First-principles data

Q: What does r2SCAN give for Ru (space group P63/mmc) (under [10-10] uniaxial tensile stress)?
A: The distance between the Ru-Ru neighbours that the load stretches most (at 0% tensile strain) is 2.704 Å, the distance between the Ru-Ru neighbours that the load stretches most (at 1% tensile strain) is 2.723 Å, the distance between the Ru-Ru neighbours that the load stretches most (at 2.5% tensile strain) is 2.751 Å, the distance between the Ru-Ru neighbours that the load stretches most (at 5% tensile strain) is 2.799 Å, the distance between the Ru-Ru neighbours that the load stretches most (at 7.5% tensile strain) is 2.849 Å and the distance between the Ru-Ru neighbours that the load stretches most (at 10% tensile strain) is 2.899 Å.